Simulation summary

Crystal & Symmetry & System & Functional & ⟨ε_⊥⟩ [%] \\
\hline
PbCdSe2 & R-3m, rhombohedral & +2% strain applied along the [0001] axis & r2SCAN & -0.654 \\
SrCdBiF & P4/nmm, tetragonal & -1% strain applied along the [110] axis & HSE06 & 0.383 \\
SrRhSn & P4/nmm, tetragonal & +2% strain applied along the [110] axis & r2SCAN & -0.615 \\
NaBrF2 & P63/mmc & -1% uniaxial strain along [0001] & r2SCAN & 0.410 \\
Ga2AlN3 & I-4m2, tetragonal & -0.8% strain applied along the [110] axis & r2SCAN & 0.282 \\
Ga8TeSe7 & P3m1 & +1.5% uniaxial strain along [11-20] & r2SCAN+D3(BJ) & -0.355 \\
ScGaAl2N4 & P3m1, trigonal & -1% strain applied along the [0001] axis & r2SCAN & 0.261 \\
In3AlP2As2 & P3m1, trigonal & -4.5% strain applied along the [1-100] axis & HSE06 & 1.220 \\
θ-MnN & I4/mmm, tetragonal & +3% strain applied along the [110] axis & r2SCAN & -0.803 \\
Pb3CdS2Se2 & R3m, rhombohedral & -1.5% strain applied along the [11-20] axis & HSE06 & 0.558 \\
ilmenite-type ZnSnO3 & - & +2.4% strain applied along the [0001] axis & HSE06 & -0.457 \\
Cu2Bi2O2SSe & P4mm, tetragonal & -2.4% strain applied along the [001] axis & r2SCAN+D3(BJ) & 0.718 \\